DFT results

Q: What does binary-encounter-Bethe (BEB) theory on Hartree-Fock orbitals with an ωB97M-V threshold give for gaseous AgCp (name: (cyclopentadienyl)silver) (remark: not checked against measurements; Hartree-Fock's electronic state may differ from DFT's)?
A: The total electron-impact ionization cross section at 8 eV is 0.335 Å², the total electron-impact ionization cross section at 10 eV is 1.49 Å², the total electron-impact ionization cross section at 12 eV is 2.49 Å², the total electron-impact ionization cross section at 15 eV is 4.17 Å², the total electron-impact ionization cross section at 20 eV is 7.59 Å² and the total electron-impact ionization cross section at 30 eV is 12.4 Å².

Task: estimate the binary-encounter-Bethe (BEB) theory on Hartree-Fock orbitals with an ωB97M-V threshold result for gaseous CH2NMe2 (name: dimethylaminomethyl radical) (remark: not checked against measurements).
Answer: total electron-impact ionization cross section at 8 eV 0.283 Å², total electron-impact ionization cross section at 10 eV 0.594 Å², total electron-impact ionization cross section at 12 eV 0.958 Å², total electron-impact ionization cross section at 15 eV 1.62 Å², total electron-impact ionization cross section at 20 eV 3.66 Å² and total electron-impact ionization cross section at 30 eV 6.96 Å²